Relaxed structures from a DFT study of COOH adsorbed on Rh(211) precovered with 1.7 (EtCp) per nm²

They can include metastable forms and reference structures, such as a clean host or a free molecule. Learned potentials proposed many of the starting structures, and made any amorphous part.

A slab (C22H28O2Rh120), relaxed in rev-vdW-DF2 with the first 60 atoms held:
172
Lattice="13.4753 0 0 -2.6951 13.2031 0 0 0 25" pbc="T T F"
Rh 6.738 0 6
Rh -0.27 1.32 6
Rh 6.199 2.641 6
Rh -0.808 3.961 6
Rh 5.66 5.281 6
Rh -1.347 6.601 6
Rh 5.121 7.922 6
Rh -1.887 9.242 6
Rh 4.582 10.562 6
Rh -2.426 11.883 6
Rh 2.156 0.44 6.778
Rh 8.624 1.76 6.778
Rh 1.617 3.081 6.778
Rh 8.085 4.401 6.778
Rh 1.078 5.721 6.778
Rh 7.546 7.042 6.778
Rh 0.539 8.362 6.778
Rh 7.007 9.682 6.778
Rh 0 11.002 6.778
Rh 6.468 12.323 6.778
Rh 11.05 0.88 7.556
Rh 4.043 2.2 7.556
Rh 10.511 3.521 7.556
Rh 3.504 4.841 7.556
Rh 9.972 6.161 7.556
Rh 2.965 7.482 7.556
Rh 9.433 8.802 7.556
Rh 2.426 10.122 7.556
Rh 8.894 11.443 7.556
Rh 1.887 12.763 7.556
Rh 0 0 8.334
Rh 6.468 1.32 8.334
Rh -0.539 2.641 8.334
Rh 5.929 3.961 8.334
Rh -1.078 5.281 8.334
Rh 5.39 6.601 8.334
Rh -1.617 7.922 8.334
Rh 4.851 9.242 8.334
Rh -2.156 10.562 8.334
Rh 4.312 11.883 8.334
Rh 8.894 0.44 9.112
Rh 1.887 1.76 9.112
Rh 8.355 3.081 9.112
Rh 1.347 4.401 9.112
Rh 7.816 5.721 9.112
Rh 0.808 7.042 9.112
Rh 7.277 8.362 9.112
Rh 0.27 9.682 9.112
Rh 6.738 11.002 9.112
Rh -0.269 12.323 9.112
Rh 4.312 0.88 9.89
Rh 10.78 2.2 9.89
Rh 3.773 3.521 9.89
Rh 10.241 4.841 9.89
Rh 3.234 6.161 9.89
Rh 9.702 7.482 9.89
Rh 2.695 8.802 9.89
Rh 9.163 10.122 9.89
Rh 2.156 11.443 9.89
Rh 8.624 12.763 9.89
Rh 6.723 -0.001 10.658
Rh 13.192 1.318 10.655
Rh 6.185 2.638 10.664
Rh 12.648 3.962 10.667
Rh 5.642 5.279 10.66
Rh 12.118 6.598 10.664
Rh 5.105 7.916 10.661
Rh 11.573 9.234 10.661
Rh 4.562 10.563 10.662
Rh 11.03 11.881 10.656
Rh 2.138 0.436 11.395
Rh 8.604 1.75 11.435
Rh 1.592 3.085 11.402
Rh 8.065 4.398 11.426
Rh 1.066 5.727 11.414
Rh 7.537 7.025 11.405
Rh 0.529 8.35 11.414
Rh 6.986 9.679 11.392
Rh -0.027 10.99 11.402
Rh 6.438 12.34 11.429
Rh 11.046 0.884 12.183
Rh 4.041 2.208 12.184
Rh 10.51 3.53 12.218
Rh 3.51 4.836 12.238
Rh 9.978 6.159 12.191
Rh 2.966 7.476 12.193
Rh 9.443 8.799 12.194
Rh 2.428 10.114 12.202
Rh 8.887 11.456 12.194
Rh 1.886 12.76 12.182
Rh -0.003 0.01 13.035
Rh 6.452 1.313 13.026
Rh 12.931 2.64 13.025
Rh 5.926 3.971 13.022
Rh -1.074 5.285 13.041
Rh 5.393 6.61 13.028
Rh -1.611 7.921 13.032
Rh 4.838 9.235 13.022
Rh 11.313 10.57 13.028
Rh 4.295 11.881 13.031
Rh 1.852 1.75 13.694
Rh 8.332 3.075 13.673
Rh 1.333 4.373 13.682
Rh 7.241 8.382 13.668
Rh 0.239 9.712 13.684
Rh 6.707 10.969 13.667
Rh -0.301 12.322 13.7
Rh 7.751 5.724 13.824
Rh 0.752 7.03 13.828
Rh 8.838 0.419 13.902
Rh 10.78 2.185 14.443
Rh 9.115 10.115 14.4
Rh 2.086 11.466 14.421
Rh 4.241 0.874 14.481
Rh 3.743 3.501 14.456
Rh 10.169 4.844 14.481
Rh 3.182 6.149 14.467
Rh 9.622 7.491 14.458
Rh 2.614 8.809 14.475
Rh 8.581 12.719 14.469
C 8.782 1.094 16.041
H 0.121 1.519 15.975
C 7.862 5.824 15.976
C 0.91 7.023 15.984
H 5.404 9.42 16.049
C 6.135 12.867 15.989
H 5.269 12.214 16.105
H 7.866 1.667 16.198
C 4.176 1.624 16.291
C 8.937 4.851 16.266
H 6.825 5.606 16.259
C 2 6.063 16.271
H -0.121 6.782 16.264
C 8.454 7.152 16.253
C 1.482 8.36 16.271
C 7.515 12.451 16.313
C 10.133 1.601 16.36
H 10.076 9.861 16.419
C 11.004 0.429 16.545
O 3.954 2.846 16.491
H 7.843 8.018 16.511
H 8.713 3.836 16.588
H 1.819 5.027 16.563
C 10.146 5.566 16.564
C 3.196 6.795 16.572
C 9.847 7.009 16.588
C 2.879 8.231 16.597
H 0.862 9.21 16.567
H 7.739 11.474 16.747
H 11.71 8.012 16.907
C -0.238 1.602 17.015
H 10.272 2.488 16.988
H 12.75 2.586 17.115
H 11.019 5.147 17.07
H 4.076 6.371 17.058
C 5.189 9.195 17.108
H 1.825 13.162 17.069
H 3.291 10.246 17.17
H 10.102 12.695 17.225
C 12.279 0.458 17.346
H 5.605 8.2 17.328
O 4.376 0.872 17.397
C 10.701 7.988 17.353
C 3.684 9.236 17.378
C 10.154 9.409 17.438
H 0.636 1.586 17.683
H 5.717 9.927 17.739
H 9.158 9.441 17.906
H 10.827 10.058 18.017
H 11.992 0.524 18.416
H 10.833 7.59 18.378
H 3.506 9.047 18.456

A slab (C22H28O2Rh120), relaxed in rev-vdW-DF2 with the first 60 atoms held:
172
Lattice="13.4753 0 0 -2.6951 13.2031 0 0 0 25" pbc="T T F"
Rh 6.738 0 6
Rh -0.27 1.32 6
Rh 6.199 2.641 6
Rh -0.808 3.961 6
Rh 5.66 5.281 6
Rh -1.347 6.601 6
Rh 5.121 7.922 6
Rh -1.887 9.242 6
Rh 4.582 10.562 6
Rh -2.426 11.883 6
Rh 2.156 0.44 6.778
Rh 8.624 1.76 6.778
Rh 1.617 3.081 6.778
Rh 8.085 4.401 6.778
Rh 1.078 5.721 6.778
Rh 7.546 7.042 6.778
Rh 0.539 8.362 6.778
Rh 7.007 9.682 6.778
Rh 0 11.002 6.778
Rh 6.468 12.323 6.778
Rh 11.05 0.88 7.556
Rh 4.043 2.2 7.556
Rh 10.511 3.521 7.556
Rh 3.504 4.841 7.556
Rh 9.972 6.161 7.556
Rh 2.965 7.482 7.556
Rh 9.433 8.802 7.556
Rh 2.426 10.122 7.556
Rh 8.894 11.443 7.556
Rh 1.887 12.763 7.556
Rh 0 0 8.334
Rh 6.468 1.32 8.334
Rh -0.539 2.641 8.334
Rh 5.929 3.961 8.334
Rh -1.078 5.281 8.334
Rh 5.39 6.601 8.334
Rh -1.617 7.922 8.334
Rh 4.851 9.242 8.334
Rh -2.156 10.562 8.334
Rh 4.312 11.883 8.334
Rh 8.894 0.44 9.112
Rh 1.887 1.76 9.112
Rh 8.355 3.081 9.112
Rh 1.347 4.401 9.112
Rh 7.816 5.721 9.112
Rh 0.808 7.042 9.112
Rh 7.277 8.362 9.112
Rh 0.27 9.682 9.112
Rh 6.738 11.002 9.112
Rh -0.269 12.323 9.112
Rh 4.312 0.88 9.89
Rh 10.78 2.2 9.89
Rh 3.773 3.521 9.89
Rh 10.241 4.841 9.89
Rh 3.234 6.161 9.89
Rh 9.702 7.482 9.89
Rh 2.695 8.802 9.89
Rh 9.163 10.122 9.89
Rh 2.156 11.443 9.89
Rh 8.624 12.763 9.89
Rh 4.566 10.552 10.644
Rh 6.719 0.001 10.65
Rh 13.184 1.322 10.66
Rh 6.18 2.642 10.674
Rh 12.649 3.965 10.657
Rh 5.649 5.275 10.661
Rh 12.12 6.599 10.659
Rh 5.106 7.911 10.667
Rh 11.569 9.239 10.661
Rh 11.033 11.879 10.658
Rh 2.133 0.45 11.398
Rh 8.577 1.753 11.414
Rh 1.588 3.09 11.414
Rh 8.067 4.42 11.427
Rh 1.061 5.709 11.417
Rh 7.531 7.029 11.422
Rh 0.518 8.355 11.404
Rh 6.984 9.673 11.422
Rh -0.015 11.001 11.385
Rh 6.449 12.305 11.407
Rh 11.055 0.874 12.186
Rh 4.035 2.225 12.201
Rh 10.505 3.535 12.199
Rh 3.504 4.843 12.19
Rh 9.971 6.165 12.183
Rh 2.97 7.46 12.203
Rh 9.431 8.81 12.211
Rh 2.428 10.115 12.191
Rh 8.898 11.435 12.182
Rh 1.886 12.766 12.171
Rh 12.915 2.658 13.019
Rh 5.928 3.951 13.036
Rh 12.389 5.3 13.036
Rh 5.388 6.58 13.028
Rh 11.854 7.929 13.018
Rh 4.853 9.228 13.034
Rh -2.151 10.56 13.039
Rh 4.33 11.854 12.967
Rh -2.691 13.193 13.024
Rh 6.455 1.265 13.181
Rh 8.894 0.446 13.671
Rh 1.82 1.747 13.679
Rh 8.338 3.054 13.672
Rh 0.775 7.08 13.684
Rh 7.251 8.352 13.669
Rh 0.281 9.723 13.7
Rh -0.31 12.301 13.695
Rh 1.28 4.399 13.818
Rh 6.684 10.999 13.821
Rh 7.766 5.704 13.896
Rh 4.181 0.85 14.399
Rh 10.745 2.198 14.403
Rh 9.725 7.473 14.432
Rh 2.648 8.812 14.419
Rh 8.567 12.764 14.443
Rh 3.69 3.5 14.476
Rh 10.191 4.798 14.492
Rh 3.155 6.16 14.478
Rh 9.093 10.119 14.473
Rh 2.159 11.44 14.469
C 6.049 0.655 15.257
H 6.434 2.439 15.676
O 3.47 12.643 15.661
C 1.386 4.443 15.967
C 7.711 5.055 15.987
C 7.74 6.487 16.023
C 6.803 11.136 15.981
H 6.804 4.471 16.148
H -0.984 6.833 16.091
H 6.856 7.114 16.145
O 6.504 1.581 16.157
H 0.342 4.248 16.24
H 11.922 1.909 16.314
C 2.436 3.44 16.255
C 9.068 4.572 16.323
C 2.008 5.756 16.267
H 4.225 8.312 16.267
C 7.86 10.143 16.265
H 5.759 10.953 16.261
C 7.422 12.454 16.255
C 9.102 6.929 16.361
H 9.516 0.122 16.526
H 2.206 2.41 16.533
C 3.655 4.122 16.578
C 3.391 5.571 16.614
C 9.911 5.716 16.56
H 1.417 6.626 16.551
H 7.623 9.131 16.587
C 9.085 10.833 16.551
C 8.817 12.28 16.572
H 9.239 3.586 16.761
H 10.737 13.165 16.854
H 9.273 7.815 16.98
H 9.959 10.402 17.045
H 4.498 3.671 17.107
C -1.356 6.863 17.13
C 12.425 0.028 17.303
C 11.971 1.483 17.345
H 11.68 4.739 17.255
H 5.298 6.253 17.273
H 11.626 7.838 17.267
C 3.99 7.983 17.301
C 11.162 5.702 17.395
C 4.237 6.485 17.46
H 2.944 8.252 17.515
H 10.979 1.592 17.809
H -0.5 6.824 17.819
H 12.683 2.103 17.91
H 4.626 8.564 17.986
H 9.837 12.859 18.341
H 10.849 5.728 18.459
H 4.059 6.202 18.518

A slab (C22H28O2Rh120), relaxed in rev-vdW-DF2 with the first 60 atoms held:
172
Lattice="13.4753 0 0 -2.6951 13.2031 0 0 0 25" pbc="T T F"
Rh 6.738 0 6
Rh -0.27 1.32 6
Rh 6.199 2.641 6
Rh -0.808 3.961 6
Rh 5.66 5.281 6
Rh -1.347 6.601 6
Rh 5.121 7.922 6
Rh -1.887 9.242 6
Rh 4.582 10.562 6
Rh -2.426 11.883 6
Rh 2.156 0.44 6.778
Rh 8.624 1.76 6.778
Rh 1.617 3.081 6.778
Rh 8.085 4.401 6.778
Rh 1.078 5.721 6.778
Rh 7.546 7.042 6.778
Rh 0.539 8.362 6.778
Rh 7.007 9.682 6.778
Rh 0 11.002 6.778
Rh 6.468 12.323 6.778
Rh 11.05 0.88 7.556
Rh 4.043 2.2 7.556
Rh 10.511 3.521 7.556
Rh 3.504 4.841 7.556
Rh 9.972 6.161 7.556
Rh 2.965 7.482 7.556
Rh 9.433 8.802 7.556
Rh 2.426 10.122 7.556
Rh 8.894 11.443 7.556
Rh 1.887 12.763 7.556
Rh 0 0 8.334
Rh 6.468 1.32 8.334
Rh -0.539 2.641 8.334
Rh 5.929 3.961 8.334
Rh -1.078 5.281 8.334
Rh 5.39 6.601 8.334
Rh -1.617 7.922 8.334
Rh 4.851 9.242 8.334
Rh -2.156 10.562 8.334
Rh 4.312 11.883 8.334
Rh 8.894 0.44 9.112
Rh 1.887 1.76 9.112
Rh 8.355 3.081 9.112
Rh 1.347 4.401 9.112
Rh 7.816 5.721 9.112
Rh 0.808 7.042 9.112
Rh 7.277 8.362 9.112
Rh 0.27 9.682 9.112
Rh 6.738 11.002 9.112
Rh -0.269 12.323 9.112
Rh 4.312 0.88 9.89
Rh 10.78 2.2 9.89
Rh 3.773 3.521 9.89
Rh 10.241 4.841 9.89
Rh 3.234 6.161 9.89
Rh 9.702 7.482 9.89
Rh 2.695 8.802 9.89
Rh 9.163 10.122 9.89
Rh 2.156 11.443 9.89
Rh 8.624 12.763 9.89
Rh 6.725 -0.001 10.662
Rh 13.197 1.314 10.658
Rh 6.182 2.636 10.671
Rh 12.648 3.958 10.66
Rh 5.645 5.277 10.657
Rh 12.11 6.597 10.659
Rh 5.104 7.916 10.655
Rh 11.57 9.243 10.66
Rh 4.559 10.568 10.662
Rh 11.036 11.882 10.661
Rh 2.144 0.428 11.417
Rh 8.61 1.751 11.426
Rh 1.595 3.069 11.402
Rh 8.062 4.397 11.426
Rh 1.063 5.717 11.392
Rh 7.526 7.023 11.416
Rh 0.518 8.367 11.397
Rh 6.977 9.679 11.4
Rh -0.021 11.007 11.418
Rh 6.452 12.342 11.42
Rh 11.054 0.887 12.185
Rh 4.049 2.189 12.207
Rh 10.508 3.529 12.212
Rh 3.505 4.832 12.187
Rh 9.971 6.157 12.185
Rh 2.961 7.492 12.181
Rh 9.437 8.795 12.19
Rh 2.427 10.121 12.238
Rh 8.892 11.457 12.197
Rh 1.889 12.759 12.195
Rh 13.471 0.01 13.035
Rh 6.461 1.31 13.029
Rh 12.931 2.647 13.024
Rh 5.922 3.965 13.038
Rh -1.076 5.288 13.042
Rh 5.376 6.601 13.03
Rh -1.617 7.918 13.03
Rh 4.84 9.246 13.012
Rh -2.155 10.566 13.034
Rh 4.31 11.891 13.023
Rh 1.857 1.792 13.684
Rh 8.326 3.076 13.67
Rh 1.318 4.403 13.699
Rh 0.775 7.031 13.693
Rh 7.242 8.382 13.675
Rh 0.25 9.65 13.68
Rh 6.715 10.97 13.668
Rh 7.743 5.73 13.839
Rh -0.332 12.319 13.815
Rh 8.846 0.421 13.887
Rh 10.786 2.188 14.439
Rh 3.715 3.551 14.423
Rh 9.631 7.489 14.447
Rh 9.121 10.116 14.4
Rh 4.232 0.88 14.489
Rh 10.165 4.841 14.466
Rh 3.167 6.162 14.476
Rh 2.664 8.784 14.454
Rh 2.084 11.428 14.474
Rh 8.581 12.72 14.482
C 8.783 1.117 16.012
C 7.9 5.86 15.998
C -0.225 12.327 15.965
C 6.108 12.888 15.971
H 0.06 1.601 16.085
H 7.882 1.72 16.135
H 5.233 12.246 16.081
H -1.267 12.117 16.235
C 3.07 0.445 16.269
C 8.944 4.849 16.265
H 6.86 5.682 16.297
C 3.202 6.927 16.28
C 8.542 7.167 16.277
H 10.37 9.793 16.312
C 0.84 11.339 16.252
C 7.478 12.453 16.311
C 10.133 1.605 16.351
H 5.126 3.059 16.361
C 10.183 5.518 16.545
O 2.954 8.144 16.483
H 0.633 10.302 16.524
C 4.454 0.28 16.624
C 10.979 0.419 16.553
H 2.462 1.305 16.552
H 8.693 3.836 16.574
C 9.939 6.969 16.572
H 7.962 8.045 16.567
C 2.047 12.04 16.578
H 7.682 11.472 16.748
H -1.598 7.825 16.806
H 10.271 2.49 16.982
H 11.054 5.071 17.031
C -0.318 1.626 17.121
H 3.666 5.286 17.053
H 2.905 11.597 17.089
H 6.342 1.027 17.276
H 12.639 2.588 17.252
C 10.884 7.905 17.282
C 10.453 9.366 17.339
H 10.078 12.695 17.251
C 12.23 0.442 17.389
C 4.952 2.687 17.395
O 3.514 6.199 17.377
C 5.275 1.198 17.49
H 3.901 2.885 17.661
H 0.536 1.613 17.815
H 9.481 9.49 17.841
H 11.194 9.974 17.879
H 5.588 3.274 18.075
H 11.014 7.527 18.315
H 11.915 0.462 18.453
H 5.132 0.869 18.539
